Q: What does optB88-vdW give for the V_Nb (q = 0) defect in rhombohedral Nb3N2 (R-3c, No. 167) (cell size N_atoms = 40)?
A: The density of states within about 0.4 eV of the Fermi level is 0.401 states/eV per atom.

Q: What does r2SCAN meta-GGA give for the Cu_Os defect in C15 ThOs2 (1 in every 16 substituted)?
A: The density of states within about 0.4 eV of the Fermi level is 0.914 states/eV per atom.